Calculated properties

compound; method; remark; result
isolated Ge adatom on W(100); transition-state theory on r²SCAN+rVV10; "this method missed its lab check on barriers; the slab's magnetism may be an artefact"; "rate per path of hopping in the second easiest direction (25 °C) 3.3e-20 s⁻¹; rate per path of hopping in the second easiest direction (100 °C) 9.6e-14 s⁻¹; rate per path of hopping in the second easiest direction (250 °C) 2.3e-06 s⁻¹; rate per path of hopping in the second easiest direction (400 °C) 0.028 s⁻¹"
single Bi adatom on uncoated GaAs(110); transition-state theory on r²SCAN+rVV10; this method missed its lab check on barriers; "rate per path of hopping in the second easiest direction (25 °C) 5.8e-09 s⁻¹; rate per path of hopping in the second easiest direction (100 °C) 8.1e-05 s⁻¹; rate per path of hopping in the second easiest direction (250 °C) 4.3 s⁻¹; rate per path of hopping in the second easiest direction (400 °C) 1800 s⁻¹"
single S adatom on uncoated InAs(110); transition-state theory on rev-vdW-DF2 with r²SCAN+rVV10's prefactor; the same calculation in r2SCAN+rVV10 missed its lab check on barriers; "rate per path of hopping in the second easiest direction (25 °C) 0.023 s⁻¹; rate per path of hopping in the second easiest direction (100 °C) 18 s⁻¹; rate per path of hopping in the second easiest direction (250 °C) 37000 s⁻¹; rate per path of hopping in the second easiest direction (400 °C) 2.5e+06 s⁻¹"
one adsorbed gallium atom on a dimerized Si(100)-(2×1) surface whose dimer atoms each carry a single hydrogen atom; transition-state theory on HSE06//r²SCAN+rVV10 with r²SCAN+rVV10's prefactor; "the same calculation in r2SCAN+rVV10 missed its lab check on barriers; only a scale, as the barrier is under 3 kT"; rate per path of hopping in the second easiest direction (400 °C) 7.6e+10 s⁻¹
single F adatom on uncoated InP(110); transition-state theory on r²SCAN+rVV10; "this method missed its lab check on barriers; the search for paths was incomplete; a saddle lies slightly off the traced path; a lower route may have been missed"; "rate per path of hopping in the second easiest direction (25 °C) 3.6e-05 s⁻¹; rate per path of hopping in the second easiest direction (100 °C) 0.090 s⁻¹; rate per path of hopping in the second easiest direction (250 °C) 690 s⁻¹; rate per path of hopping in the second easiest direction (400 °C) 98000 s⁻¹"
one Mn adatom on adsorbate-free wurtzite ZnO(10-10); transition-state theory on rev-vdW-DF2 with r²SCAN+rVV10's prefactor; "the same calculation in r2SCAN+rVV10 missed its lab check on barriers; the adatom is metastable, as it's lower once it enters or rearranges the surface"; "rate per path of hopping in the second easiest direction (25 °C) 6.7e-14 s⁻¹; rate per path of hopping in the second easiest direction (100 °C) 1.4e-08 s⁻¹; rate per path of hopping in the second easiest direction (250 °C) 0.015 s⁻¹; rate per path of hopping in the second easiest direction (400 °C) 35 s⁻¹"
single Pb adatom on uncoated GaN(10-10); transition-state theory on PBEsol with r²SCAN+rVV10's prefactor; "the same calculation in r2SCAN+rVV10 missed its lab check on barriers; assumes that the spin changes freely along the path"; "rate per path of hopping in the second easiest direction (25 °C) 1.3e-09 s⁻¹; rate per path of hopping in the second easiest direction (100 °C) 2.3e-05 s⁻¹; rate per path of hopping in the second easiest direction (250 °C) 1.7 s⁻¹; rate per path of hopping in the second easiest direction (400 °C) 840 s⁻¹"
a single Zn adatom on Al(110); transition-state theory on RPBE with r²SCAN+rVV10's prefactor; the same calculation in r2SCAN+rVV10 missed its lab check on barriers; "rate per path of hopping in the second easiest direction (25 °C) 36000 s⁻¹; rate per path of hopping in the second easiest direction (100 °C) 1.4e+06 s⁻¹; rate per path of hopping in the second easiest direction (250 °C) 9.8e+07 s⁻¹; rate per path of hopping in the second easiest direction (400 °C) 1e+09 s⁻¹"
N/NiSi(010) (single adatom, clean surface, Pnma setting with b shortest); transition-state theory on r²SCAN+rVV10; "this method missed its lab check on barriers; a lower route may have been missed; probably depends on the cell's size; the thin slab distorts; the surface is metastable, as it has a lower form"; "rate per path of hopping in the second easiest direction (25 °C) 1.2e-26 s⁻¹; rate per path of hopping in the second easiest direction (100 °C) 8.1e-19 s⁻¹; rate per path of hopping in the second easiest direction (250 °C) 7.2e-10 s⁻¹; rate per path of hopping in the second easiest direction (400 °C) 6.7e-05 s⁻¹"
isolated O adatom on Ir(110); transition-state theory on RPBE with PBEsol's prefactor; the same calculation in r2SCAN+rVV10 missed its lab check on barriers; "rate per path of hopping in the second easiest direction (25 °C) 4.3e-06 s⁻¹; rate per path of hopping in the second easiest direction (100 °C) 0.022 s⁻¹; rate per path of hopping in the second easiest direction (250 °C) 380 s⁻¹; rate per path of hopping in the second easiest direction (400 °C) 85000 s⁻¹"
single Co adatom on Cu(110) with both in-plane lattice constants reduced by 3%; transition-state theory on PBEsol with r²SCAN+rVV10's prefactor; not checked against measurements; "rate per path of hopping in the second easiest direction (25 °C) 2e-15 s⁻¹; rate per path of hopping in the second easiest direction (100 °C) 6.4e-10 s⁻¹; rate per path of hopping in the second easiest direction (250 °C) 0.0012 s⁻¹; rate per path of hopping in the second easiest direction (400 °C) 3.6 s⁻¹"
a single Zr adatom on bare α-quartz SiO2(0001), closed by siloxane bridges; transition-state theory on r²SCAN+rVV10; "this method missed its lab check on barriers; the search for paths was incomplete"; "rate per path of hopping in the second easiest direction (25 °C) 7.2e+09 s⁻¹; rate per path of hopping in the second easiest direction (100 °C) 2.4e+10 s⁻¹; rate per path of hopping in the second easiest direction (250 °C) 9.6e+10 s⁻¹"